Compound, Symmetry, Functional, "Relative energy of the lowest competing CSP structure (this crystal = 0, both MLIP-relaxed) [meV/atom]"
Li3DyS3, Pm, a learned potential, -20
Na3Fe4O8, P-4, a learned potential, -73